Calculated properties

## gas-phase dissociative ionization e⁻ + Ti(OMe)4(AsH3) → Ti(OMe)4⁺ + AsH3 + 2 e⁻
PBE0-D3(BJ)//ωB97X-D3(BJ) results
remark: not checked against measurements
thermodynamic threshold energy at 0 K: 8.80 eV

## amorphous InGaZnO_x (In/Ga/Zn molar ratio 5/1/6), O atom (bonded to 1 In, 1 Ga and 1 Zn; 2.98 Å from the defect) at an O vacancy with one H 2.7 Å away (charge -1; as H on metal; the missing O was bonded to 2 In and 2 Zn; the metals nearest to the vacant site are In at 1.7 Å, Zn at 1.9 Å, In at 2.0 Å, Zn at 2.7 Å and Ga at 3.6 Å)
HSE06 on r2SCAN geometries results
remark: such values missed their lab check; a learned potential made the glass; it may ionize in a larger cell; metals trap two of the electrons, and in HSE06 such forms are almost never as stable as charge +1
¹⁷O C_Q: 4.53 MHz

## amorphous In-Ga-Zn oxide (In:Ga:Zn = 2:1:2), In atom (bonded to 6 O; 2.86 Å from the defect) at interstitial H (charge -1; as a hydroxyl; nearest metals Zn at 2.6 Å, In at 2.6 Å, In at 2.9 Å, In at 2.9 Å and In at 3.0 Å)
LAK on r2SCAN geometries results
remark: such values missed their lab check, which had only other elements; a learned potential made the glass; it may ionize in a larger cell; metals trap two of the electrons, and in HSE06 such forms are almost never as stable as charge +1
nuclear quadrupole interaction constant C_Q(¹¹⁵In): -187 MHz

## shorted metal-ferroelectric-metal structure of Pca2_1 Hf0.5Zr0.5O2(001) with O-terminated RuO2(100) as top and bottom electrodes, 8 cation planes thick, ordered alloy, rutile RuO2 strained to fit the film, abrupt single-domain model, polarization counted from cubic fluorite, with 1/2 O added and 1/2 H added for each outermost cation at its top interface, at the top electrode
RPBE on r2SCAN+rVV10 geometries results
remark: the same calculation in r2SCAN+rVV10 missed its lab check; sensitive to spin; includes any change in the interface's bonding
ΔφBn on switching P from pointing toward the electrode to pointing away from it: -0.03 eV

## vitreous HfAl2O5, reaction Hf-O + H2 → Hf-H + H-O of one molecule with one Hf-O bond, single representative site, r(Hf–O) = 2 Å, 7 O on the attacked Hf, 1 Al + 2 Hf on the leaving O, angles to the bond 103°/121°
rev-vdW-DF2 on r2SCAN+rVV10 geometries results
remark: barely checked against measurements; a learned potential made the glass; probably about 0.2 eV too low, to judge by coupled cluster on molecules; the search is unsure in glasses with a metal; includes the molecule's move from another atom, where it may react more easily; the attacked bond doesn't fully break
reaction barrier measured from the molecule's most stable state beside the bond: 1.43 eV

## amorphous HfO2 with one added Pd atom, εF = Eg/2, referenced to the VBM
DD-PBE0 on r2SCAN geometries results
remark: not checked against measurements; a learned potential made the glass
most stable charge state: 0.00 e

## α-quartz SiO2(10-10) with 7.6 vicinal silanols per nm², recoil ejection of O from the surface, PKA: O with 2 O–Si bonds to the surface, depth from topmost atom: 1.12 Å, direction: outward normal, cell: 1.31 nm², temperature: 0 K
HSE06 on r2SCAN geometries results
remark: not checked against measurements
E_removal (neutral O to infinite separation, unrelaxed): 9.25 eV

## Cu (No. 225), point defect Bi_Cu
optB86b-vdW on r2SCAN geometries results
remark: not checked against measurements
Bi defect formation energy (reference: elemental bulk Bi): 1.77 eV